Within r2SCAN, marcasite cobalt dinitride is found to have a formation energy of 0.1 eV/atom.

Within r2SCAN, Co3Fe2Pd6Sn (space group P4/mmm) is found to have a formation energy of -0.2 eV/atom.